DFT (PBEsol) predicts that oxygen substituting for carbon (OC) in rhombohedral Ni3C (1 of 8 replaced) has a substitution energy of -0.53 eV.
DFT (PBEsol) predicts that chlorine substituting for nitrogen (ClN) in rhombohedral Zr8C5N3 (R-3m, no. 166) (1 of 6 replaced) has a substitution energy of 2.90 eV.
DFT-LDA gives lead substituting for bismuth (PbBi) in tetragonal Bi2O2Te (I4/mmm, no. 139) (1 of 10 replaced) (remark: doubtful: it includes the strain energy of another functional's geometry) a substitution energy of 0.17 eV.
r²SCAN+SOC gives scandium substituting for calcium (ScCa) in tetragonal CaPd4P2 (P42/mnm, no. 136) (1 of 4 replaced) a substitution energy of 0.14 eV.
MS-PBEl predicts that antimony substituting for palladium (SbPd) in orthorhombic BaPdCl4 (Pbcn, no. 60) (1 of 4 replaced) (remark: doubtful: it includes the strain energy of another functional's geometry) has a substitution energy of 0.01 eV.
WC gives mercury substituting for gold (HgAu) in tetragonal RhPt6Au (P4/mmm, no. 123) (1 of 4 replaced) (remark: doubtful: it includes the strain energy of another functional's geometry) a substitution energy of -1.04 eV.
WC gives rhenium substituting for ruthenium (ReRu) in rhombohedral Ca2LaRuO6 (R-3, no. 148) (1 of 4 replaced) (remark: doubtful: it includes the strain energy of another functional's geometry) a substitution energy of -2.59 eV.
DFT (PBEsol) gives palladium substituting for iridium (PdIr) in cubic Y4IrIn (F-43m, no. 216) (1 of 4 replaced) a substitution energy of 0.16 eV.